- diamond-cubic germanium in Fd-3m, Bi–S complex (Bi_Ge–S_Ge), at the measured lattice, charge 0, spin 1/2, about Cs symmetry, nucleus: Bi with 3 Ge at 2.69 to 2.72 Å, part of the defect, 3.58 Å from the atom with the most spin: DD-PBE0 on HSE06 geometries (remark: this charge is never the stable one; sensitive to the k-mesh; the isotropic part lacks core polarization) ²⁰⁹Bi isotropic hyperfine parameter a 253 MHz, anisotropic ²⁰⁹Bi hyperfine constant b (A∥ = a + 2b) -4.36 MHz
- non-crystalline SiO2 with free OH at an areal density of 1.4 nm⁻², etch step (*O)3Si(OH) + HF(g) + HF(g) → (*O)3SiF + HF(g) + H2O(g) (HF replacing OH, with a second HF as the proton's relay), initial d(Si-O) = 1.62, 1.64, 1.64, 1.66 Å at the reacting Si, 1.62 Å bond broken, cell area 1.45 nm²: RPBE//r2SCAN+rVV10 (remark: r2SCAN+rVV10 missed its lab check on barriers; one patch of a glass that a learned potential made; one site of one small amorphous model; other bonds change too; the surface is metastable, as it has a lower form) reaction barrier measured from the adsorbed initial state 0.94 eV
- m-zirconium(IV) oxide, Nb–vacancy complex (Nb_Zr–v_O), charge 0, spin 1/2, on the O site with 4 Zr at a mean 2.21 Å, about C1 symmetry, nucleus: Zr with 7 O at 2.05 to 2.28 Å, 3.41 Å from the atom with the most spin: PBEsol on HSE06 geometries atomic spin population (Voronoi partitioning) 0.012 electrons
- β-Ga2O3 in C2/m, Rh on Ga's site, charge +2, spin 1, on the Ga site with 6 O at a mean 2.00 Å, about Cs symmetry, nucleus: Ga with 4 O at 1.81 to 1.91 Å, 3.38 Å from the atom with the most spin, mean of 2 alike: DD-PBE0 on HSE06 geometries e²qQ/h for ⁶⁹Ga 31.0 MHz, atomic spin population (Voronoi partitioning) 0.001 electrons
- elemental ruthenium (Ru) in P63/mmc, randomly placed I atoms on Ru sites, c = 6.2/100 per lattice site: PBEsol rms displacement u_rms of atoms from their lattice sites 0.08 Å, largest eigenvalue of the strain tensor relative to the volume-matched perfect crystal, in any cell, accurate to within 2 points 0.6 %
- IrF6* → IrF5* + F* on Ir(211) already carrying 7.3 × 10¹⁴ O adatoms/cm², supercell area of 1.09 nm²: optB88-vdW//rev-vdW-DF2 (remark: the same calculation in rev-vdW-DF2 missed its lab check on clean surfaces' barriers; the layer rearranges into a higher form than its reference, and a lower one may exist; it binds differently on the clean surface) ΔETS relative to the clean surface (gas-phase reference for both) 2.28 eV
- a-InGaZnO (In:Ga:Zn = 1:1:2), Zn atom (bonded to 4 O at 1.94 to 2.20 Å), sample 7, generated by quenching, no defect introduced: r2SCAN (remark: such values missed their lab check; a learned potential made the glass) ⁶⁷Zn quadrupolar coupling constant C_Q 29.8 MHz, asymmetry parameter η of the electric field gradient tensor 0.32
- lone Bi adatom on the bare (001) facet of tetragonal W2N (isotypic with β-Mo2N): r2SCAN+rVV10 (remark: this method missed its lab check on barriers; the slab's magnetism may be an artefact; the surface is metastable, as it has a lower form) lowest hopping diffusion barrier 1.576 eV
- the product complex of the gas-phase abstraction Ti(N(CH3)2)2Cl2 + O → Ti(CH3NCH2)(N(CH3)2)Cl2 + OH, triplet: PW6B95-D3(BJ)//ωB97X-D3(BJ) (remark: not checked against measurements) enthalpy relative to the separated reactants at 298 K -360.7 kJ mol⁻¹
- clean m-HfO2(001), surface Hf atom (bonded to 5 O, and to 2 F of the adsorbate; 0.9 Å below the adsorbate-free surface's top heavy atom) beside intact adsorbed MoF6, adsorbed at a surface density of 0.95 × 10¹⁴ per cm²: r2SCAN ΔSCF on r2SCAN+rVV10 geometries (remark: its lab check passed, but had no case like this; the surface is metastable, as it has a lower form; partly dissociated, with a bond stretched by over 18%; at best metastable, as a reacted form is lower; a bond of the surface opens; less sure for a transition metal in a compound) Hf 4f7/2 chemical shift referenced to the substrate's own Hf 4f7/2 line 0.52 eV, initial-state term of ΔEB(Hf 4f7/2) relative to the substrate line 0.33 eV, relaxation contribution to the Hf 4f7/2 chemical shift with respect to the substrate peak 0.19 eV
- amorphous Ga-Zn-O with Ga:Zn = 5:1, Ga atom (bonded to 4 O at 1.78 to 1.89 Å), sample 5, generated by quenching, no defect introduced: r2SCAN (remark: such values missed their lab check; a learned potential made the glass) quadrupole interaction constant C_Q of the ⁷¹Ga nucleus -22.4 MHz, asymmetry parameter η of the electric field gradient tensor 0.32
- Zn at the Σ7 (321)[-111] symmetric tilt grain boundary in bcc Mo, substituting for Mo, 2.69 solute atoms per nm²: r2SCAN + Landauer transport (remark: this method missed its lab check on pure metals' clean boundaries; may not be converged) ΔRA relative to the clean boundary 0.266 fΩ m², Sharvin-corrected specific resistance 1.03 fΩ m², 1 − T̄ (T̄ = mean electron transmission probability) 55.1 %, Landauer conductance per unit area 0.5339 ×10¹⁵ S/m²
- oxygen vacancy (V_O) in amorphous indium silicon zinc oxide with In:Si:Zn = 3:1:2, electron chemical potential at the CBM, ½O2 as the reservoir: HISS (remark: a learned potential made the glass; not checked against measurements) site-to-site variation (standard deviation) of ΔHf for the defect with charge +2 0.69 eV
- surface reaction Co(CH2CHCH2)(CO)3* → Co(CH2CHCH)(CO)3* + H* on silicon-terminated CoSi2(111) precovered with 5.4 CH3/nm², supercell area of 1.49 nm²: r2SCAN+rVV10//rev-vdW-DF2 (remark: the same calculation in rev-vdW-DF2 missed its lab check on clean surfaces' barriers; the surface itself rearranges; any barrier to entering the layer is left out) saddle-point energy with respect to the gaseous reactant -0.47 eV
- monoclinic (P21/c) ZrO2 with Ga on 9.38% of the cation sites and V on 9.38% of the cation sites, stress-free, one quasi-random Zr26Ga3V3O64 cell: r2SCAN+rVV10 ECN(O) 2.9, mean interatomic distance from O to its bonded neighbors 2.055 Å
- molybdenum on Al sites in the RuAl(110) / Ta-terminated WC-type TaN(0001) coincidence interface, substitutional on Al (3.2 Å from the interface plane, one solute per 1.51 nm²), 6:10 commensurate cells, misorientation 24.7°, TaN strains 1.6% and -0.5%: r2SCAN (remark: not checked against measurements; an idealized interface, with no sites tried inside the TaN) energy of the segregated solute minus that of the solute on a substitutional site in bulk RuAl 0.09 eV
- protolytic cleavage of a ligand from HfI4 by CH3C(O)OH yielding Hf(CH3C(O)O)I3 and HI in the gas phase: transition-state theory with Eckart tunneling on r2SCAN-D4//ωB97X-D3(BJ) (remark: the same calculation in ωB97M-V missed its lab check on rates) log10 k_HPL at 100 °C (k in cm³/molecule/s) -13.9, log10 k_HPL at 200 °C (k in cm³/molecule/s) -14.0, log10 k_HPL at 300 °C (k in cm³/molecule/s) -14.0, log10 k_HPL at 400 °C (k in cm³/molecule/s) -14.0
- the reaction cyclo[CH(SiCl3)CHCHCHCH]* → cyclo[CH(SiCl2)CHCHCHCH]* + Cl* on Mo/Si-terminated tetragonal MoSi2(110): harmonic transition-state theory on optB88-vdW//rev-vdW-DF2 (remark: the same calculation in rev-vdW-DF2 missed its lab check on barriers; the barrier may be far too high, as the path may not begin at the reactant's lowest pose; DFT didn't follow the whole path; the saddle is mainly another motion than the bond's breaking) log10(kf/s⁻¹) at 200 °C 6.9, log10(kf/s⁻¹) at 300 °C 7.8, log10(kf/s⁻¹) at 400 °C 8.4, lg(k_rev/s⁻¹) at 300 °C, site-normalised, unit coverages -5.3, log10 γ at 300 °C, γ = reaction probability per gas-surface collision 0.0
- zinc-blende indium monophosphide in F-43m, K substituting for In (K_In), relaxed off-site K configuration, -2 charge state: r2SCAN interatomic distance from K to each of its 3 nearest P among the neighbours of K and of its original site 2.95 Å, longitudinal force constant between K and each of the 3 nearest P atoms neighboring it or its starting site 2.8 eV/Å², interatomic distance between K and the 4th nearest of the phosphorus atoms neighboring it or its starting position 3.00 Å, K–P bond-stretching force constant (4th closest P atom among the neighbours of K and of its original site) 2.7 eV/Å²
- AlH(CH3)2* + CuI* → AlH(CH3)2I* + Cu* on Al/Cu-terminated θ-CuAl2(101): harmonic transition-state theory on RPBE//rev-vdW-DF2 log10 of the forward reaction rate per site in s⁻¹ at unit coverages and 200 °C 6.5, log10 of the forward reaction rate per site in s⁻¹ at unit coverages and 300 °C 7.5, log10 of the forward reaction rate per site in s⁻¹ at unit coverages and 400 °C 8.3
- tetragonal P42/nmc Hf0.5Zr0.5O2 with Ga and P substituting 3.12% and 3.12% of the cations, respectively, zero external stress, random alloy modelled by one Hf15Zr15GaPO64 SQS: r2SCAN+rVV10 (remark: the tetragonal cell is distorted, and is tetragonal only on average) density ρ 8.080 g cm⁻³, effective frequency of the polar phonons 209 cm-1
- wurtzite aluminium nitride, Zn–Zn complex (Zn_Al–Zn_Al), charge +1, spin 3/2, about Cs symmetry, nucleus: Al with 4 N at 1.88 to 1.89 Å, 3.73 Å from the atom with the most spin, mean of 2 alike: DD-PBE0 on HSE06 geometries ²⁷Al quadrupolar coupling constant -2.28 MHz, atomic spin population (Voronoi partitioning) 0.001 electrons
- β-ZrF4(100), ligand transfer F* + Al(CH3)2(OCH3) → OCH3* + AlF(CH3)2, which hands OCH3 to a top Zr atom (originally bonded to 6 F), 1.54 nm² cell: ωB97M-V//r2SCAN+rVV10 (remark: r2SCAN+rVV10 missed its lab check on barriers; a higher saddle may lie on the way; a lower path may exist) reaction barrier with respect to the adsorbed reactant 0.38 eV, saddle-point energy relative to the separated reactants -2.05 eV, reverse activation barrier relative to the adsorbed products 0.44 eV
- aqueous conversion of [La(H3SiO4)2(H2O)6]⁺ (square antiprismatic, singlet, ligand bound by 2 O, protonated at O ×6) to [La(H3SiO4)2(H2O)5]⁺ (capped octahedral, singlet, ligand bound by 2 O, protonated at O ×6), balanced by liquid water; ligand, in any protonation state: silicate: ωB97M-V/SMD//B3LYP-D4 with no outer waters (remark: not checked against measurements) ΔG⦵ at 25 °C 5.8 kJ mol⁻¹
- TiSi in Pnma, (010) surface, FeB-type structure, axes b < c < a, 18.2 Å slab, relaxed in the 1×1 cell, cut between atomic planes 1.82 Å apart, with Ti and Si outermost on both sides, for the Ti atom 0.27 Å below the outermost atom: r2SCAN outward displacement from the ideal bulk position -0.18 Å, in-plane displacement from the bulk position 0.08 Å, q_Bader 1.20 e, nearest Ti–Si separation 2.498 Å
- α-aluminum(III) oxide, Be substituting for Al (Be_Al), charge 0, spin 1/2, about C1 symmetry, nucleus: O with 4 Al at 1.87 to 2.03 Å, 2.46 Å from the atom with the most spin: r2SCAN on HSE06 geometries ¹⁷O quadrupolar coupling constant CQ -1.02 MHz, atomic spin population (Voronoi partitioning) 0.152 electrons
- aqueous [Bi(C4H3O6)(H2O)3], roughly octahedral, singlet, ligand bound by 1 alcohol O and 2 carboxyl O, protonated at alcohol O; ligand, in any protonation state: L-tartrate: ωB97M-V/SMD//B3LYP-D4 with no outer waters partial charge on Bi from IAO population analysis 1.76 e, summed intrinsic-atomic-orbital charge over the L-tartrate ligand -2.08 e, mean IAO charge of the aqua ligands 0.10 e, highest IAO charge on any H atom 0.430 e
- SiHCl3 on 1 ML H-capped Si(110) (one H atop each top Si), undissociated, 0.80 molecules/nm²: RPBE-D3//r2SCAN+rVV10 (remark: not checked against measurements) adsorption energy (negative if bound) -0.29 eV
- zinc-blende aluminum monophosphide, H interstitial (H_i), defects of charge -1, ignoring scattering from mobile carriers: PBEsol (partly with r2SCAN force constants) + T-matrix and Boltzmann transport (remark: the same calculation in r2SCAN missed its lab check on dopants that give free carriers; the defect's scattering is probably a little low; rough, as an atom is too loosely held to be harmonic) 300 K lattice thermal conductivity at a defect density of 1E17 cm-3 82.3 W m-1 K-1, lattice thermal conductivity κL (300 K, 1e18 defects/cm³) 79.9 W m-1 K-1, lattice thermal conductivity (LTC) with 1 × 10^19 defects/cm^3 at T = 300 K 69.0 W m-1 K-1, κ_latt(300 K) at a defect concentration of 1×10²⁰ cm⁻³ 38.0 W m-1 K-1, lattice thermal conductivity at 300 K for a defect concentration of 1 × 10²¹ cm⁻³ 9.57 W m-1 K-1
- Si(CH3)3-OSi(OH)3 (cluster model of a silylated oxide or low-k film) undergoing Si-O bond cleavage in water by H3PO4 with H3O⁺, 3 additional explicit water molecules, 1 M preassociated etchant, direct pathway without adduct formation: LC-ωPBE-D3(BJ)/SMD//B3LYP-D4 (remark: this method missed its lab check; the change with temperature is unreliable) log₁₀(k_TST/s⁻¹) per bond (80 °C, [preassociated etchant] = 1 M) -4.5, log₁₀(k_TST/s⁻¹) per bond (160 °C, [preassociated etchant] = 1 M) -3.2
- hafnon (hafnium(IV) silicate), F–N complex (F_O–N_O), charge 0, atom: N with 1 Si at 1.62 Å and 2 Hf at 2.08 to 2.13 Å, part of the defect: PBEsol ΔSCF on r2SCAN geometries (remark: such values missed their lab check) ΔEB(N 1s) relative to N_O (q = -1) 0.72 eV
- ZrO2 (polar orthorhombic Pca2₁) doped with Tb on 6.25% of the cation sublattice and charge-balanced by vacancies on 1.56% of O sites, cell relaxed to zero stress, single Zr30Tb2O63 SQS, all units switched together via the tetragonal structure: HSE06 on r2SCAN+rVV10 geometries (remark: 4f levels left out) calculated E_gap (at the transition state) 5.27 eV